1. amorphous Si40O70 cell representing SiOₓ at x = 1.75, reaction Si-Si + HF → Si-F + H-Si of one molecule with one Si-Si bond, lowest found in a search over such bonds: r2SCAN+rVV10 (remark: this method missed its lab check on reaction energies; the glass is a bond-switching model) reaction energy (from the free gas and the empty glass, negative if favourable) -1.98 eV
2. single Ga impurity on a lattice site in the uppermost plane of the stepped (10-15) surface of Ru: BEEF-vdW on rescaled rev-vdW-DF2 geometries (remark: the same calculation in rev-vdW-DF2 missed its lab check on pure metals) substitution energy (Ga taken from gaseous GaH3 minus 3/2 H2, Ru returned to solid Ru) -3.20 eV, segregation energy (from the like site 3.9 Å deep, negative if this site is favored) -1.70 eV
3. gas-phase reaction YCl3(NMe3) → YCl3 + NMe3: PBE0-D3(BJ) (remark: not checked against measurements) bond dissociation enthalpy at 298 K 163.5 kJ/mol, reaction entropy at 298 K and 1 bar 162 J/(mol K)
4. α-quartz silicon(IV) oxide, O-site C adjacent to Si-site Al (CO–AlSi), charge +1, atom: Al with 3 O at 1.67 to 1.93 Å and 1 C at 2.00 Å, part of the defect: DFT-r2SCAN Bader charge of Al (ground state) 2.44 e
5. O vacancy near the amorphous Al2O3/amorphous InGaZn4O7 interface, 2.2 Å into the amorphous InGaZn4O7 from interface 1: TASK (remark: one site in one model; shallow levels aren't counted; a lower structure may be missing) stable charge with the Fermi level at the VBM of amorphous InGaZn4O7 2 e, stable charge with the Fermi level at the CBM of amorphous InGaZn4O7 0.00 e
6. Zr(NMe2)4 adsorbed on Si(100)-(2×1), with one Cl on each dimer atom, coverage 0.85 per nm², reacted: split into ZrC6H18N3Cl (with Cl from the surface, unbound) and C2H6N (on Si), 1 Zr-N bond opened: r2SCAN+rVV10 (remark: not checked against measurements; other products may be lower) reactive adsorption energy from the gas (negative if exothermic) -0.84 eV
7. amorphous In-Ga oxide (In:Ga = 1:1), Ga atom (with a share of the trapped electrons; neighbours O at 1.84 and 1.86 Å; nearest metal In at 2.76 Å; 2.09 Å from the defect) at an O vacancy holding one H (charge -1; as H on metal; the missing O was bonded to 1 In and 2 Ga; nearest metals Ga at 1.9 Å, Ga at 2.1 Å, In at 2.2 Å, In at 3.5 Å and Ga at 3.7 Å): DFT-r2SCAN (remark: not checked against measurements; a learned potential made the glass; metals trap two of the electrons, and in HSE06 such forms are almost never as stable as charge +1; without the cell's charged background, about 0.2 eV higher per unit of positive charge; with the core hole its sign may differ) initial-state Ga 1s binding-energy shift (relative to its element's mean in the defect-free film) 0.10 eV, initial-state Ga 1s binding-energy shift (relative to the same atom without the defect) -0.14 eV
8. (0001)-oriented α-Al2O3 with its surface hydroxylated to 15.3 bridging OH per nm², Hf atom (in C12H30HfN3; bonded to 3 N, and to 3 O of the surface) of the adsorbed product of the step O-H* + Hf(NEt2)4 → O-Hf(NEt2)3* + HNEt2, coverage 0.73 per nm²: PBEsol ΔSCF on r2SCAN+rVV10 geometries (remark: its lab check passed, but had no case like this; its calibration, in a metal, may not carry over; the product may have lower forms; less sure for a transition metal in a compound) core-level Hf 4f7/2 binding energy (from the vacuum level of the adsorbate-free surface, calibrated to one measured line) 19.15 eV